bare, unpassivated (0001) surface of the α polymorph of Al2O3, surface Al atom (bonded to 3 O, and to C of the adsorbate; 0.4 Å above the adsorbate-free surface's top heavy atom) beside intact adsorbed ZrCp(NMe2)3, coverage 0.73 per nm²
functional: HSE06 ΔSCF on r2SCAN+rVV10 geometries
remark: its lab check passed, but had no case like this; partly dissociated, with a bond stretched by over 18%; at best metastable, as a reacted form is lower
ΔBE(Al 2p3/2) vs. the substrate peak: -0.37 eV

OH-terminated AlN(0001) with H2O replacing OH on one in four of the top Al atoms, surface Al atom (bonded to O and 3 N; 1.8 Å below the surface's top heavy atom; one of 12 alike)
functional: HSE06 ΔSCF on r2SCAN+rVV10 geometries
remark: its lab check passed, but had no case like this; the slab has an unscreened polarization field; the surface is metastable, as it has a lower form; the slab's own field lowers the top's lines by roughly 0.55 eV against the substrate's
ΔBE(Al 2p3/2) vs. the substrate peak: -0.21 eV

clean NiAl(110) surface, surface Al atom (bonded to 6 Ni and 2 Al, and to O of the adsorbate; 0.2 Å above the adsorbate-free surface's top heavy atom) beside intact adsorbed iPrOH, coverage 1.08 per nm²
functional: RPBE ΔSCF on r2SCAN+rVV10 geometries
remark: its lab check passed, but had no case like this
ΔBE(Al 2p3/2) vs. the substrate peak: 0.41 eV

bare Cu(111), Al atom (in C4H13AlN; bonded to 2 H and N, and to 3 Cu of the surface) of reacted AlH3(NEtMe2) (split into C4H13AlN (on Cu) and H (on Cu)), coverage 1.14 per nm²
functional: RPBE ΔSCF on r2SCAN+rVV10 geometries
remark: not checked against measurements; other products may be lower
core-level Al 2p3/2 binding-energy shift (relative to Al bonded to 3 H and N in gaseous AlH3(NEtMe2), after adding the adsorbate-free surface's work function): -0.73 eV

clean (0001) surface of ruthenium, Al atom (in CH3AlCl; bonded to C and Cl, and to 3 Ru of the surface) of reacted AlMeCl2 (split into CH3AlCl (on Ru) and Cl (on Ru)), coverage 0.99 per nm²
functional: RPBE ΔSCF on r2SCAN+rVV10 geometries
remark: not checked against measurements; other products may be lower
core-level Al 2p3/2 binding-energy shift (relative to Al bonded to C and 2 Cl in gaseous AlMeCl2, after adding the adsorbate-free surface's work function): -4.01 eV

clean RuAl(110) surface, surface Al atom (bonded to 6 Ru and 3 Al, and to Si of the adsorbate; 0.1 Å below the adsorbate-free surface's top heavy atom; one of 2 alike) beside intact adsorbed SiH3, coverage 1.00 per nm²
functional: RPBE ΔSCF on r2SCAN+rVV10 geometries
remark: its lab check passed, but had no case like this; partly dissociated, with a bond stretched by over 18%; at best metastable, as a reacted form is lower
ΔBE(Al 2p3/2) vs. the substrate peak: 0.03 eV

a-SiO2 (4.1 OH/nm²), Al atom (bonded to H and 2 C, and to O of the surface) of intact adsorbed AlHMe2, coverage 0.69 per nm²
functional: PBEsol ΔSCF on r2SCAN+rVV10 geometries
remark: not checked against measurements; one small patch, and a learned potential made the glass; the surface is metastable, as it has a lower form; at best metastable, as a reacted form is lower
core-level Al 2p3/2 binding-energy shift (relative to Al bonded to H and 2 C in gaseous AlHMe2): -1.69 eV